DFT results

When a gain peak (mostly the O-H stretch of hydrogen-bonded OH bonded to Si) in the infrared difference spectrum (after less before, reacting groups only, field normal to the surface, 20 cm-1 line width) of the step O-H* + MoO2Cl2 → O-MoO2Cl* + HCl on Si(111)–OH at 100% coverage of the Si atop sites (supercell cross-section 1.2 nm²) is calculated with r2SCAN+rVV10 (remark: not checked against measurements; an idealized termination; the product may have lower forms), the IR band strength gained per cell, quoted for a single line with the same peak height is 88 km/mol. When a gain peak (mostly the wag of NH2 bonded to two Si) in the infrared difference spectrum (after less before, reacting groups only, field normal to the surface, 20 cm-1 line width) of the step N-H* + MoCl5 → N-MoCl4* + HCl on (0001) surface of β-Si3N4 bearing 6.0 NH2 and 6.0 NH per square nanometer (supercell cross-section 1.5 nm²) is calculated with r2SCAN+rVV10 (remark: not checked against measurements; other bonds also changed, which the equation doesn't show; the product may have lower forms), the IR band strength gained per cell, quoted for a single line with the same peak height is 21 km/mol. We ran r2SCAN+rVV10 on a gain peak (mostly the O-H stretch of weakly hydrogen-bonded OH bonded to two Zn) in the infrared difference spectrum (after less before, reacting groups only, field normal to the surface, 20 cm-1 line width) of the step O-H* + HfCl4 → O-HfCl3* + HCl on amorphous InGaZnO4 surface with 6.9 OH groups per nm² (supercell cross-section 1.2 nm²) (remark: not checked against measurements; one small patch, and a learned potential made the glass; the product may have lower forms) and found that its IR band strength gained per cell, quoted for a single line with the same peak height is 57 km/mol. When a gain peak (mostly the C-H stretch of CH bonded to two C and Ru) in the infrared difference spectrum (after less before, reacting groups only, field normal to the surface, 20 cm-1 line width) of the step RuCp2 → C10H9Ru* + H* (RuCp2 dissociates at a C-H bond of a ring) on p(2×2)-O on Ru(0001) at a quarter monolayer in hcp hollows (supercell cross-section 1.0 nm²) is calculated with r2SCAN+rVV10 (remark: not checked against measurements; the product may have lower forms), the IR band strength gained per cell, quoted for a single line with the same peak height is 4.0 km/mol. When a gain peak (mostly the C-C stretch of CH3 bonded to C) in the infrared difference spectrum (after less before, reacting groups only, field normal to the surface, 20 cm-1 line width) of the step O-H* + Mo(NtBu)2(NMe2)2 → O-Mo(NtBu)2(NMe2)* + HNMe2 on hydroxylated α-cristobalite SiO2(101) (single silanols, 4.9 OH/nm²) (supercell cross-section 1.6 nm²) is calculated with r2SCAN+rVV10 (remark: not checked against measurements; the product may have lower forms), the IR band strength gained per cell, quoted for a single line with the same peak height is 16 km/mol. When a gain peak (mostly the antisymmetric C-H stretch of CH3 bonded to Al) in the infrared difference spectrum (after less before, reacting groups only, field normal to the surface, 20 cm-1 line width) of the step AlHMe2 → AlMe2* + H* on bare Mo(110) (1.1 nm² cell) is calculated with r2SCAN+rVV10 (remark: not checked against measurements; the product may have lower forms), the IR band strength gained per cell, quoted for a single line with the same peak height is 1.1 km/mol. When a gain peak (mostly the antisymmetric deformation of CH3 bonded to C) in the infrared difference spectrum (after less before, reacting groups only, field normal to the surface, 20 cm-1 line width) of the step EtSH → SEt* + H* (EtSH dissociates at a bond to H) on adsorbate-free W(110) (supercell cross-section 1.1 nm²) is calculated with r2SCAN+rVV10 (remark: not checked against measurements; the product may have lower forms), the IR band strength gained per cell, quoted for a single line with the same peak height is 3.4 km/mol. When a gain peak (mostly the antisymmetric deformation of CH3 bonded to Si; the lower in wavenumber of 2 such) in the infrared difference spectrum (after less before, reacting groups only, field normal to the surface, 20 cm-1 line width) of the step O-H* + SiMe3(NMe2) → O-SiMe3* + HNMe2 on hydroxylated bixbyite Y2O3(111), with 3.1 bridging OH per nm² (1.9 nm² cell) is calculated with r2SCAN+rVV10 (remark: not checked against measurements; the product may have lower forms), the IR band strength gained per cell, quoted for a single line with the same peak height is 3.6 km/mol.